Calculated properties

## CaAl2Si2-type BaMg2As2 [P-3m1, no. 164]
r²SCAN+rVV10 shifted to the HSE06 gap results
static index of refraction (electronic only): 2.82
ε_inf: 7.96
real part of the complex refractive index at 589 nm: 3.41
Δn(λ → ∞): 0.061
refractive-index anisotropy at 589 nm: 0.093
direct absorption onset at α = 1 μm⁻¹: 2.24 eV